Simulation summary

Compound, Symmetry, System, Method, Calculated energy gap [eV]
tetragonal manganous sulfide (MnS), I-4m2, -, r²SCAN0, 4.52
rhombohedral BeZnSeTe, R3m, +1.5% uniaxial strain along [1-100], r²SCAN+D3(BJ), 1.84